* [Si(C$_{2}$O$_{4}$)(OH)$_{4}$]²⁻(aq), octahedral, singlet, ligand bound by 2 carboxyl O; ligand, in any protonation state: oxalate: ωB97M-V/SMD//B3LYP-D4 with 12 explicit outer waters net intrinsic atomic orbital charge of the outer-sphere water molecules -0.56 e
* [In(C$_{4}$H$_{4}$O$_{6}$)(OH)(H$_{2}$O)$_{2}$](aq), octahedral, singlet, ligand bound by 1 alcohol OH and 2 carboxyl O, protonated at alcohol O and coordinated alcohol O; ligand, in any protonation state: L-tartrate: ωB97M-V/SMD//B3LYP-D4 with 12 explicit outer waters net intrinsic atomic orbital charge of the outer-sphere water molecules 0.20 e
* [Fe(NO$_{2}$)(H$_{2}$O)$_{5}$]2+ cation in aqueous media, pentagonal bipyramidal, sextet, ligand bound by 2 O; ligand, in any protonation state: nitrite: ωB97M-V/SMD//B3LYP-D4 with 12 explicit outer waters net intrinsic atomic orbital charge of the outer-sphere water molecules 0.76 e
* [Zn(C$_{2}$H$_{8}$N$_{2}$)$_{2}$(H$_{2}$O)$_{2}$]2+ cation in aqueous media, octahedral, singlet, ligand bound by 4 amine N; ligand, in any protonation state: ethylenediamine: ωB97M-V/SMD//B3LYP-D4 with 12 explicit outer waters net intrinsic atomic orbital charge of the outer-sphere water molecules 0.26 e
* aqueous [Mg(C6H5O7)(H2O)3]⁻, octahedral, singlet, ligand bound by 1 alcohol OH and 2 carboxyl O, protonated at coordinated alcohol O; ligand, in any protonation state: citrate: ωB97M-V/SMD//B3LYP-D4 with 12 explicit outer waters net intrinsic atomic orbital charge of the outer-sphere water molecules -0.15 e
* aqueous [FeF2(H2O)4], octahedral, quintet: ωB97M-V/SMD//B3LYP-D4 with 12 explicit outer waters net intrinsic atomic orbital charge of the outer-sphere water molecules 0.08 e
* aqueous [Si(C$_{2}$O$_{4}$)$_{2}$(OH)(H$_{2}$O)]⁻ ion, octahedral, singlet, ligand bound by 4 carboxyl O; ligand, in any protonation state: oxalate: ωB97M-V/SMD//B3LYP-D4 with 12 explicit outer waters net intrinsic atomic orbital charge of the outer-sphere water molecules 0.06 e
* Zn(CH$_{3}$O$_{3}$S)(H$_{2}$O)$_{5}$⁺ (aq), octahedral, singlet, ligand bound by 1 sulfuryl O; ligand, in any protonation state: methanesulfonate: ωB97M-V/SMD//B3LYP-D4 with 12 explicit outer waters net intrinsic atomic orbital charge of the outer-sphere water molecules 0.28 e
* aqueous [Si(C$_{3}$H$_{2}$O$_{4}$)$_{2}$(OH)(H$_{2}$O)]⁻ ion, octahedral, singlet, ligand bound by 4 carboxyl O; ligand, in any protonation state: malonate: ωB97M-V/SMD//B3LYP-D4 with 12 explicit outer waters net intrinsic atomic orbital charge of the outer-sphere water molecules -0.14 e
* Ni(C$_{5}$H$_{10}$NO$_{2}$S)(H$_{2}$O)$_{3}$⁺ (aq), octahedral, triplet, ligand bound by 1 amine N, 1 carboxyl O and 1 thioether S; ligand, in any protonation state: L-methioninate: ωB97M-V/SMD//B3LYP-D4 with 12 explicit outer waters net intrinsic atomic orbital charge of the outer-sphere water molecules 0.10 e
* [Fe(C$_{2}$H$_{8}$N$_{2}$)(H$_{2}$O)$_{4}$]2+ cation in aqueous media, octahedral, quintet, ligand bound by 2 amine N; ligand, in any protonation state: ethylenediamine: ωB97M-V/SMD//B3LYP-D4 with 12 explicit outer waters net intrinsic atomic orbital charge of the outer-sphere water molecules 0.36 e
* Sn(C$_{2}$H$_{4}$NO$_{2}$)(H$_{2}$O)$_{2}$⁺ (aq), seesaw, singlet, ligand bound by 1 amine N and 1 carboxyl O; ligand, in any protonation state: glycinate: ωB97M-V/SMD//B3LYP-D4 with 12 explicit outer waters net intrinsic atomic orbital charge of the outer-sphere water molecules 0.24 e
* [VOF(OH)$_{2}$](aq), tetrahedral geometry, singlet state: ωB97M-V/SMD//B3LYP-D4 with 12 explicit outer waters (remark: a species often fell apart among outer waters) net intrinsic atomic orbital charge of the outer-sphere water molecules 0.22 e
* [Au(C$_{3}$H$_{4}$N$_{2}$)(OH)(H$_{2}$O)$_{2}$]2+ cation in aqueous media, square planar, singlet, ligand bound by 1 ring N, protonated at ring N; ligand, in any protonation state: pyrazole: ωB97M-V/SMD//B3LYP-D4 with 12 explicit outer waters net intrinsic atomic orbital charge of the outer-sphere water molecules 0.56 e
* aqueous [Zn(NO3)(H2O)5]⁺, octahedral, singlet, ligand bound by 1 O; ligand, in any protonation state: nitrate: ωB97M-V/SMD//B3LYP-D4 with 12 explicit outer waters net intrinsic atomic orbital charge of the outer-sphere water molecules 0.37 e
* aqueous [Co(C3H4N2)(OH)(H2O)4]⁺, octahedral, quartet, ligand bound by 1 ring N, protonated at ring N; ligand, in any protonation state: imidazole: ωB97M-V/SMD//B3LYP-D4 with 12 explicit outer waters net intrinsic atomic orbital charge of the outer-sphere water molecules 0.21 e
* [Mn(NH$_{3}$)$_{6}$]3+ cation in aqueous media, oct., mult. = 5: ωB97M-V/SMD//B3LYP-D4 with 12 explicit outer waters net intrinsic atomic orbital charge of the outer-sphere water molecules 0.31 e
* [Ge(C$_{2}$H$_{3}$O$_{2}$)(OH)$_{5}$]²⁻(aq), octahedral, singlet, ligand bound by 1 carboxyl O; ligand, in any protonation state: acetate: ωB97M-V/SMD//B3LYP-D4 with 12 explicit outer waters net intrinsic atomic orbital charge of the outer-sphere water molecules -0.77 e
* Cu(C$_{3}$H$_{4}$N$_{2}$)(OH)(H$_{2}$O)$_{3}$⁺ (aq), square pyramidal, doublet, ligand bound by 1 ring N, protonated at ring N; ligand, in any protonation state: imidazole: ωB97M-V/SMD//B3LYP-D4 with 12 explicit outer waters net intrinsic atomic orbital charge of the outer-sphere water molecules 0.18 e
* [Cu(H$_{2}$PO$_{4}$)$_{2}$(H$_{2}$O)$_{3}$](aq), square pyramidal, doublet, ligand bound by 2 phosphoryl O, protonated at phosphoryl O ×4; ligand, in any protonation state: phosphate: ωB97M-V/SMD//B3LYP-D4 with 12 explicit outer waters net intrinsic atomic orbital charge of the outer-sphere water molecules 0.22 e
* Ru(NH$_{3}$)$_{2}$(OH)(H$_{2}$O)$_{3}$⁺ (aq), singlet octahedral complex: ωB97M-V/SMD//B3LYP-D4 with 12 explicit outer waters net intrinsic atomic orbital charge of the outer-sphere water molecules 0.05 e
* aqueous [AlF$_{3}$(OH)(H$_{2}$O)]⁻ ion, trigonal-bipyramidal geometry, singlet state: ωB97M-V/SMD//B3LYP-D4 with 12 explicit outer waters net intrinsic atomic orbital charge of the outer-sphere water molecules -0.20 e
* aqueous [Ir(NH$_{3}$)$_{3}$(H$_{2}$O)$_{3}$] complex with a net charge of +4, oct., spin mult. 2: ωB97M-V/SMD//B3LYP-D4 with 12 explicit outer waters (remark: a ligand is largely a radical, so the oxidation state is only formal) net intrinsic atomic orbital charge of the outer-sphere water molecules 1.52 e
* [CuF$_{4}$(H$_{2}$O)]²⁻(aq), square pyramidal, doublet: ωB97M-V/SMD//B3LYP-D4 with 12 explicit outer waters net intrinsic atomic orbital charge of the outer-sphere water molecules -0.55 e
* [Zn(CH$_{4}$N$_{2}$O)(H$_{2}$O)$_{5}$]2+ cation in aqueous media, octahedral, singlet, ligand bound by 1 carbonyl O; ligand, in any protonation state: urea: ωB97M-V/SMD//B3LYP-D4 with 12 explicit outer waters net intrinsic atomic orbital charge of the outer-sphere water molecules 0.47 e
* La(HPO$_{4}$)(H$_{2}$O)$_{7}$⁺ (aq), square antiprismatic, singlet, ligand bound by 1 phosphoryl O, protonated at phosphoryl O; ligand, in any protonation state: phosphate: ωB97M-V/SMD//B3LYP-D4 with 12 explicit outer waters net intrinsic atomic orbital charge of the outer-sphere water molecules 0.31 e
* [BiCl$_{2}$(OH)(H$_{2}$O)$_{2}$](aq), square pyramidal, singlet: ωB97M-V/SMD//B3LYP-D4 with 12 explicit outer waters net intrinsic atomic orbital charge of the outer-sphere water molecules 0.12 e
* [Co(H$_{3}$SiO$_{4}$)(H$_{2}$O)$_{5}$]2+ cation in aqueous media, octahedral, singlet, ligand bound by 1 O, protonated at O ×3; ligand, in any protonation state: silicate: ωB97M-V/SMD//B3LYP-D4 with 12 explicit outer waters net intrinsic atomic orbital charge of the outer-sphere water molecules 0.83 e
* aqueous [NiF$_{2}$(OH)(H$_{2}$O)$_{3}$]⁻ ion, octahedral coordination, spin triplet: ωB97M-V/SMD//B3LYP-D4 with 12 explicit outer waters net intrinsic atomic orbital charge of the outer-sphere water molecules -0.32 e
* Co(C$_{6}$H$_{4}$N$_{3}$)(H$_{2}$O)$_{5}$⁺ (aq), octahedral, quartet, ligand bound by 1 ring N; ligand, in any protonation state: benzotriazole: ωB97M-V/SMD//B3LYP-D4 with 12 explicit outer waters net intrinsic atomic orbital charge of the outer-sphere water molecules 0.23 e
* [Fe(C$_{5}$H$_{7}$O$_{2}$)(H$_{2}$O)$_{4}$]2+ cation in aqueous media, octahedral, sextet, ligand bound by 2 carbonyl O; ligand, in any protonation state: acetylacetonate: ωB97M-V/SMD//B3LYP-D4 with 12 explicit outer waters net intrinsic atomic orbital charge of the outer-sphere water molecules 0.60 e
* [Cu(CHN$_{4}$)(H$_{2}$O)$_{2}$](aq), T-shaped, singlet, ligand bound by 1 ring N; ligand, in any protonation state: tetrazolate: ωB97M-V/SMD//B3LYP-D4 with 12 explicit outer waters net intrinsic atomic orbital charge of the outer-sphere water molecules -0.08 e